Simulation summary

trigonal SbTe2 (space group No. 164); r2SCAN+rVV10; volume: 32 Å^3/atom
triclinic Cu14Hg3Si7Se24 (space group No. 1); r2SCANh; formation energy per atom: -0.4 eV atom⁻¹
Hf2NbO2N3 (space group Cmcm); HSE06 hybrid DFT; total magnetic moment per atom: 0.0 Bohr magnetons per atom
orthorhombic Ba3NiZn2 (021) surface (space group No. 63), without spin polarization; r2SCAN meta-GGA; workfunction: 2.6 eV
Co31Pt9Cu6Ge2 (space group Cm), (001) surface; r2SCAN meta-GGA; C adsorption energy (r2SCAN): 2.96 eV; r2SCAN-calculated adsorption energy E_ads for CH3: 0.50 eV; E_ads(C) − E_ads(CH3) (r²SCAN): 2.46 eV
trigonal Cs2Cu3O2Br (space group No. 164); r2SCAN+rVV10; compression modulus: 20 GPa
Co2MnFeS4 (space group I-4); r2SCAN meta-GGA; maximum on-site magnetic moment: 4.03 μB; magnetic polarization J: 0.08 T; energy by which FM order is favored over the best competing order: -244 meV per magnetic atom
Gd3NbO7 (space group Cmcm); r2SCAN+rVV10 (remark: the magnetic order is undecided); total magnetic moment per atom: 0.0 Bohr magnetons per atom
As2S9 (space group R32), (0001) surface; r2SCAN+rVV10; ionization energy: 6.1 eV
Ta4Ni3IrPt4 (space group Pm); r2SCAN meta-GGA; total magnetic moment per atom: 0.0 Bohr magnetons per atom
orthorhombic Hf2Ni3Si4 (space group No. 64), neutral Ni vacancy (V(Ni)); r2SCAN meta-GGA; change in net magnetic moment per vacancy: 0.00 μB
orthorhombic Hf3Ge2 (space group No. 65); r2SCAN meta-GGA; formation energy per atom: -0.5 eV atom⁻¹